Calculations on tetragonal HfZrTi₂As₂ (space group I4mm, no. 107) (under 10 GPa) with TPSS yield a density of electronic states g(E) within roughly 0.2 eV on either side of the Fermi level of 0.473 states/eV per atom.
Calculations on Zn3In2O6 (space group R3m) (+1.5% biaxial strain in the (0001) plane) with DFT-LDA yield a volume of 12.7 Å^3/atom.
With GGA-PBEsol, we obtain for monoclinic NaCP (space group Cc, no. 9) a volume of 20.9 Å^3/atom.
With PET-OMAD-S (machine-learned potential), we obtain for monoclinic CaIn₄Bi₂ (space group C2/m, no. 12) an E_form of -0.22 eV atom⁻¹.